1. NaAgZn4Sc2O8 [R-3m]: r2SCAN bulk modulus B 133 GPa
2. DyFeB4 [Cmmm]: r2SCAN bulk modulus B 204 GPa
3. CaPt2AuB [P4mm]: r2SCAN bulk modulus B 153 GPa
4. GaGeSiP [R3m]: r2SCAN bulk modulus B 84 GPa
5. YBiCl6 [R3]: r2SCAN bulk modulus B 8 GPa
6. NiRh3Si8 [Pm-3m]: r2SCAN bulk modulus B 173 GPa
7. MgZn3O4 [Pm-3m]: r2SCAN bulk modulus B 186 GPa
8. rhombohedral BiAlO3 [R3c]: r2SCAN bulk modulus B 133 GPa